{"compound": "Ta3MoS7Se", "space_group": "R3m", "system": "neutral N interstitial, 36-atom cell, from the pure elements", "method": "PET-MAD-S 1.6 (machine-learned potential)", "remark": "doubtful: it includes the strain energy of another functional's geometry", "E_form [eV]": 1.75}
{"compound": "HfTa5C6", "space_group": "P-3m1, trigonal", "system": "neutral Hf on the Ta site (site 2 of 3), 48-atom cell, from the pure elements", "method": "PET-OMAD-S (machine-learned potential)", "E_form [eV]": -0.91}